DFT results

Compound  Symmetry  Case  Theory  Remark  Charge-state transition level (4+/3+) referenced to the VBM [eV]  Charge-state transition level (4+/3+) under the CBM [eV]  Charge-state transition level (1-/2-) referenced to the VBM [eV]  Charge-state transition level (1-/2-) under the CBM [eV]
ordered Ga0.125Al0.875N  Cm, #8  Ga-site Re, alloy with ordered site occupancies  DFT-HSE06  spin-orbit coupling matters here, and is left out; less sure for a partly filled d or f shell; a charge may not be stable; the host's gap may be too narrow  0.04  5.19  4.93  0.30